Computed values

We ran SevenNet-0 (machine-learned potential) on ordered Sc$_{0.5}$In$_{0.5}$N (space group P4/nmm, #129) (-1.5% (001) biaxial strain) and found that its energy relative to the unstrained structure is 5.360 meV per atom and its average in-plane stress (σ$_{xx}$ + σ$_{yy}$)/2 (tensile > 0) is -4.869 GPa. We ran r2SCAN+rVV10 on gamma-germanium telluride (+1% (001) biaxial strain) and found that its energy relative to the unstrained structure is 1.208 meV per atom and its average in-plane stress (σ$_{xx}$ + σ$_{yy}$)/2 (tensile > 0) is 0.692 GPa. When F1 I2 Y1 (space group P6$_{3}$/mmc, #194) (-3% (11-20) biaxial strain) is calculated with vdW-DF, the energy relative to the unstrained structure is 8.303 meV per atom and the average in-plane stress (σ$_{xx}$ + σ$_{yy}$)/2 (tensile > 0) is -1.588 GPa. When AgInSe2 (space group R-3m) (-0.75% biaxial strain in the (11-20) plane) is calculated with MACE-MPA-0 (machine-learned potential), the energy relative to the unstrained structure is 0.720 meV per atom and the average in-plane stress (σ$_{xx}$ + σ$_{yy}$)/2 (tensile > 0) is -0.678 GPa. When Cd4 S1 Se2 Te3 Zn2 (space group P1, #1) (+2% equibiaxial strain in (100), other strain components zero) is calculated with Stillinger-Weber (force field), the energy relative to the unstrained structure is 9.142 meV per atom and the average in-plane stress (σ$_{xx}$ + σ$_{yy}$)/2 (tensile > 0) is 2.490 GPa. When Ti (space group P6/mmm) (+0.75% uniaxial strain along [0001]) is calculated with PET-MAD-S 1.6 (machine-learned potential), the energy relative to the unstrained structure is 0.700 meV per atom and the applied uniaxial stress (σ > 0 for tension) is 1.661 GPa. We ran r2SCAN+D3(BJ)-ATM on spinel zinc gallate (space group Fd-3m, #227) (-1% uniaxial deformation along [111]) and found that its energy relative to the unstrained structure is 0.957 meV per atom and its applied uniaxial stress (σ > 0 for tension) is -2.978 GPa. We ran r²SCAN on H4 Pt1 Sr2 (space group I4/mmm, #139) (+2% (001) biaxial strain) and found that its energy relative to the unstrained structure is 3.409 meV per atom and its average in-plane stress (σ$_{xx}$ + σ$_{yy}$)/2 (tensile > 0) is 1.808 GPa.